Simulation summary

Q: What does DFT-PBEsol give for a neutral Y vacancy in YNi<sub>4</sub>In in F-43m (24-atom cell)?
A: The electronic DOS in a window of about ±0.4 eV centered on the Fermi energy is 0.910 states/eV per atom.

Task: estimate the TM result for YCo<sub>2</sub>Si<sub>2</sub> in I4/mmm.
Answer: electronic DOS in a window of about ±0.4 eV centered on the Fermi energy 0.575 states/eV per atom

Task: estimate the rev-vdW-DF2 result for a neutral Se vacancy in LaSnSe in I4/mmm (30-atom cell).
Answer: electronic DOS in a window of about ±0.4 eV centered on the Fermi energy 0.499 states/eV per atom

Task: estimate the r²SCAN+rVV10 result for Mn<sub>3</sub>FeB<sub>2</sub>C<sub>2</sub> in Pm.
Answer: electronic DOS in a window of about ±0.4 eV centered on the Fermi energy 0.375 states/eV per atom, spin polarisation of the electronic states near the Fermi level 12.00 % and max. atomic spin moment m<sub>s</sub> 3.021 μB

Task: estimate the DFT-PBEsol result for Ga-site Si (site 2 of 3) in Sr<sub>2</sub>Pt<sub>3</sub>AuGa<sub>4</sub> in C222 (1 in 12).
Answer: electronic DOS in a window of about ±0.4 eV centered on the Fermi energy 0.497 states/eV per atom

Q: What does DFT-r2SCAN give for ZrSc<sub>15</sub>Pt<sub>8</sub>Zn<sub>4</sub> in R3m?
A: The electronic DOS in a window of about ±0.4 eV centered on the Fermi energy is 0.642 states/eV per atom.

Task: estimate the optB88-vdW result for Sb at a substitutional site in Nb in Im-3m (1 in 54).
Answer: electronic DOS in a window of about ±0.4 eV centered on the Fermi energy 1.324 states/eV per atom

Task: estimate the DFT (LDA) result for Ir4YBiO12 in C2/m.
Answer: electronic DOS in a window of about ±0.4 eV centered on the Fermi energy 0.714 states/eV per atom, spin polarisation of the electronic states near the Fermi level -5.48 % and max. atomic spin moment m<sub>s</sub> 0.444 μB

Task: estimate the DFT-r2SCAN result for Ga-site Ge in ScPtGa in P31m (1 in 9).
Answer: electronic DOS in a window of about ±0.4 eV centered on the Fermi energy 0.512 states/eV per atom

Q: What does DFT-r2SCAN give for Ag7Te3Se in Cm?
A: The electronic DOS in a window of about ±0.4 eV centered on the Fermi energy is 0.374 states/eV per atom.

Q: What does DFT-HSE06 give for a neutral H interstitial in SrMg5 in P6/mmm (72-atom cell)?
A: The electronic DOS in a window of about ±0.4 eV centered on the Fermi energy is 0.475 states/eV per atom.

Task: estimate the DFT-r2SCAN result for a neutral Ti vacancy (site 1 of 3) in Ti<sub>3</sub>CrAl<sub>2</sub>C<sub>2</sub> in P3m1 (32-atom cell).
Answer: electronic DOS in a window of about ±0.4 eV centered on the Fermi energy 0.439 states/eV per atom, spin polarisation of the electronic states near the Fermi level 13.26 % and max. atomic spin moment m<sub>s</sub> 1.889 μB

Task: estimate the DFT-PBEsol result for Al-site Tl (13-fold site) in Mn<sub>2</sub>FeAl<sub>3</sub> in P4/mmm (1 in 12).
Answer: electronic DOS in a window of about ±0.4 eV centered on the Fermi energy 0.868 states/eV per atom, spin polarisation of the electronic states near the Fermi level -42.60 %, net magnetic moment of the simulation cell (spin only) 17.2 μB and max. atomic spin moment m<sub>s</sub> 2.068 μB

Q: What does HSE03 give for Nb-site Pb (4-fold site) in Nb<sub>5</sub>Si<sub>3</sub> in Fmmm (1 in 20)?
A: The electronic DOS in a window of about ±0.4 eV centered on the Fermi energy is 0.379 states/eV per atom.

Task: estimate the DFT-PBEsol result for TiNbCo<sub>6</sub> in P-6m2.
Answer: electronic DOS in a window of about ±0.4 eV centered on the Fermi energy 1.359 states/eV per atom

Task: estimate the DFT-HSE06 result for a neutral Sn-on-Ag antisite in AgSnBi in F-43m (24-atom cell).
Answer: electronic DOS in a window of about ±0.4 eV centered on the Fermi energy 0.293 states/eV per atom